## Fr2AgAsCl6 (Fm-3m, cubic)
DFT-r2SCAN results
mean electron effective mass: 0.35 electron masses

## ordered FrAuSe0.25S0.75 (Imm2, orthorhombic)
DFT-PBEsol results
mean electron effective mass: 0.35 electron masses

## ordered CsBaAs0.5Sb0.5 (P4mm, tetragonal)
DFT (LDA) results
remark: doubtful
mean electron effective mass: 0.27 electron masses

## Sr4NBiO (I4mm)
r²SCAN+D3(BJ) results
mean electron effective mass: 0.14 electron masses

## BeGeN2 (I-42d)
DFT-r2SCAN results
mean electron effective mass: 0.37 electron masses

## Ga2In2AlN5 (R-3m)
DFT (LDA) results
mean electron effective mass: 0.25 electron masses

## Na2Pd3Se4 (Fmmm, orthorhombic)
DFT-r2SCAN results
remark: doubtful: the gap is so narrow that the bands may be inverted
mean electron effective mass: 0.37 electron masses

## Rb2PdF3Cl (Amm2)
TASK results
remark: doubtful
mean electron effective mass: 3.48 electron masses

## Na2Li3InO4 (C2, monoclinic)
GAM results
mean electron effective mass: 0.44 electron masses

## Cd3Mg2Se2Te3 (R3m)
r²SCAN+D3(BJ) results
mean electron effective mass: 0.15 electron masses

## Rb2TlTaSe4 (I-42m, tetragonal)
DFT (LDA) results
mean electron effective mass: 0.94 electron masses

## ZnAl2Se2S2 (P2, monoclinic)
MN15-L results
mean electron effective mass: 0.49 electron masses

## MgGeP2O8 (C2/m)
SCAN+rVV10 results
mean electron effective mass: 0.58 electron masses

## NaIrS2 (R3m, rhombohedral)
DFT-r2SCAN results
mean electron effective mass: 0.37 electron masses

## ordered LiBa0.5Sr0.5As (P-3m1, trigonal)
DFT-PBEsol results
mean electron effective mass: 0.41 electron masses

## Cd6S5Te (P3m1, trigonal)
DFT-r2SCAN results
remark: doubtful: the gap is so narrow that the bands may be inverted
mean electron effective mass: 0.13 electron masses